First-principles data

We ran r2SCAN meta-GGA on the (001) surface plane of LaZr8 (No. 139) (9.0 Å thin film) (remark: doubtful) and found that its N(E) within ~0.2 eV of EF is 1.693 states/eV per atom.

When the (110) surface plane of TiRuPtAl (No. 99) (11.1 Å thin film) is calculated with MS1, the N(E) within ~0.2 eV of EF is 0.368 states/eV per atom.

We ran mBEEF on a (110) surface slab of TiRuRhZn (t ≈ 8 Å, outermost Rh atoms replaced with Pd) (remark: doubtful) and found that its N(E) within ~0.2 eV of EF is 0.536 states/eV per atom.

We ran r2SCAN meta-GGA on the (11-20) surface plane of AgCu4Al3 (No. 156) (4.1 Å thin film) and found that its N(E) within ~0.2 eV of EF is 0.415 states/eV per atom.

When the (110) surface plane of Y4HfN5 (No. 87) (21.3 Å thin film) is calculated with optPBE-vdW, the N(E) within ~0.2 eV of EF is 0.210 states/eV per atom.

We ran DFT (PBEsol) on the (110) surface of Ru2NiAl2 (I4mm) (8.3 Å film) and found that its N(E) within ~0.2 eV of EF is 1.017 states/eV per atom.

When the (010) surface plane of Hf2O (No. 58) (8.5 Å thin film) is calculated with r2SCAN meta-GGA, the N(E) within ~0.2 eV of EF is 0.928 states/eV per atom.

We ran r2SCAN meta-GGA on Ag2ClF2 (Fddd) and found that its N(E) within ~0.2 eV of EF is 0.619 states/eV per atom.

When the (100) surface of ZrIr2In (I4/mmm) (8.6 Å film) is calculated with HSE12s+SOC, the N(E) within ~0.2 eV of EF is 0.422 states/eV per atom.

When the (100) surface plane of MgCe2Cu2 (No. 127) (3.9 Å thin film) is calculated with rev-vdW-DF2, the N(E) within ~0.2 eV of EF is 3.358 states/eV per atom, the near-EF spin polarization is 66.61 % and the largest single-site spin moment (m_max) is 1.012 Bohr magnetons.

We ran GAM on the (110) surface of Co4Pt5Ni (P4/mmm) (7.5 Å film) and found that its N(E) within ~0.2 eV of EF is 1.479 states/eV per atom, its near-EF spin polarization is -77.69 % and its largest single-site spin moment (m_max) is 2.172 Bohr magnetons.

When ScAgZn2 (No. 225) is calculated with OFR2, the N(E) within ~0.2 eV of EF is 0.374 states/eV per atom and the mean Fermi velocity ⟨vF⟩ is 6.030 10⁵ m/s.

We ran HISS on SrCu4Ga4 (No. 87) and found that its N(E) within ~0.2 eV of EF is 0.136 states/eV per atom.

When Ta2W2VC5 (No. 139) is calculated with DFT (PBEsol), the N(E) within ~0.2 eV of EF is 0.464 states/eV per atom, the Hill shear modulus is 211.6 GPa, the Young's modulus (Voigt–Reuss–Hill average) is 529.0 GPa, the elastic stiffness c11 is 624.3 GPa, the elastic stiffness c12 is 287.9 GPa and the elastic stiffness c13 is 151.6 GPa.

When the (100) surface plane of BaSr3Pd (No. 107) (12.1 Å thin film) is calculated with BLYP, the N(E) within ~0.2 eV of EF is 0.585 states/eV per atom.

When the (010) surface plane of Ti13Ni2 (No. 2) (12.8 Å thin film) is calculated with HISS, the N(E) within ~0.2 eV of EF is 0.499 states/eV per atom.

When the (10-10) surface plane of Mg2Tl (No. 189) (7.0 Å thin film) is calculated with HSEsol (remark: doubtful), the N(E) within ~0.2 eV of EF is 0.219 states/eV per atom.

When the (101) surface plane of CaLa2Pd2 (No. 127) (12.7 Å thin film) is calculated with HSE06 hybrid DFT, the N(E) within ~0.2 eV of EF is 0.704 states/eV per atom.

When Rh7Al3 (C2/m) is calculated with r2SCAN meta-GGA, the N(E) within ~0.2 eV of EF is 0.683 states/eV per atom.

We ran r²SCAN+SOC on the (11-20) surface of Ba2PdAu6Si (R-3m) (9.9 Å film) and found that its N(E) within ~0.2 eV of EF is 0.259 states/eV per atom.

When the (100) surface plane of Pd7SnGe2 (No. 139) (8.0 Å thin film) is calculated with r²SCAN+SOC, the N(E) within ~0.2 eV of EF is 0.430 states/eV per atom.

When NbVMo2 (Fm-3m) is calculated with HSE06 hybrid DFT, the N(E) within ~0.2 eV of EF is 0.543 states/eV per atom and the mean Fermi velocity ⟨vF⟩ is 7.979 10⁵ m/s.

When the (10-11) surface of Pd2AuSn4 (R-3m) (11.2 Å film) is calculated with MS-PBEl, the N(E) within ~0.2 eV of EF is 0.312 states/eV per atom.

When the (100) surface plane of Hf2Ge (No. 140) (13.1 Å thin film) is calculated with r2SCAN meta-GGA, the N(E) within ~0.2 eV of EF is 0.577 states/eV per atom.

We ran r2SCAN meta-GGA on a (101) surface slab of Hf3Ru2Pd (~12 Å thick ({310} of the parent cubic lattice)) and found that its N(E) within ~0.2 eV of EF is 0.623 states/eV per atom.

We ran optPBE-vdW on a 2D sheet of ordered Hf0.5Ti0.5Se1.25Te0.75 (No. 6) (3L) and found that its N(E) within ~0.2 eV of EF is 0.315 states/eV per atom.

We ran r²SCAN+D3(BJ)+SOC on Pd6Cu2Ge (No. 189) and found that its N(E) within ~0.2 eV of EF is 0.429 states/eV per atom.

When the (110) surface of half-Heusler MgPdSb (F-43m) (11.1 Å film) is calculated with HISS, the N(E) within ~0.2 eV of EF is 0.288 states/eV per atom.

We ran MGGAC on the (100) surface of Pt3Cu4 (C2/m) (10.4 Å film) and found that its N(E) within ~0.2 eV of EF is 0.481 states/eV per atom.

We ran HSE06 hybrid DFT on the (11-20) surface plane of Ba2IrNiZn6 (No. 166) (6.6 Å thin film) and found that its N(E) within ~0.2 eV of EF is 0.441 states/eV per atom.

We ran HSE06 hybrid DFT on the (11-20) surface plane of MnFe2Co (No. 187) (4.9 Å thin film) and found that its N(E) within ~0.2 eV of EF is 0.277 states/eV per atom, its near-EF spin polarization is 4.97 % and its largest single-site spin moment (m_max) is 4.169 Bohr magnetons.

We ran DFT-LDA on a (110) film of MgYAuAg (about 7 Å thick) and found that its N(E) within ~0.2 eV of EF is 0.608 states/eV per atom.